| Crystal | Symmetry | Theory | Bulk modulus K [GPa] |
|---|---|---|---|
| Ag2TeS | Cmc21 | DFT (PBEsol) | 57 |
| tetragonal Ba4SbTe2Br | I4/mmm | MACE-MPA-0 (machine-learned potential) | 25 |
| Sr3As2 | Immm | DFT (PBEsol) | 27 |
| orthorhombic MnFeB3 | Cmcm | DFT (PBEsol) | 290 |
| tetragonal ordered Mg0.5Zn0.5Ge0.5Si0.5As2 | I-4 | DFT (PBEsol) | 65 |
| rhombohedral BaThSb2 | R-3m | MACE-MPA-0 (machine-learned potential) | 46 |
| hexagonal IrNi5 | P-62m | MACE-MPA-0 (machine-learned potential) | 224 |
| SrCaAuZn | Amm2 | PET-OMAD-S (machine-learned potential) | 36 |
| monoclinic ZrSn2SSe5 | Cm | rVV10 | 32 |
| orthorhombic Mg2In5Bi | Pbam | PET-MAD-S 1.6 (machine-learned potential) | 43 |
| Au4Cu2LiZn2 | C2/m | DFT (PBEsol) | 134 |
| orthorhombic Ti5ReMo2 | Pmm2 | DFT (PBEsol) | 163 |
| monoclinic ordered CuCd1.5Hg0.5GaSe4 | C2 | PET-OMat-S (machine-learned potential) | 50 |
| Ti2FeCoSb2 | I-42d | PET-OMat-S (machine-learned potential) | 125 |
| hexagonal SrZnOTe | P6_3mc | SevenNet-0 (machine-learned potential) | 48 |
| cubic SmN | Fm-3m | MACE-MPA-0 (machine-learned potential) | 151 |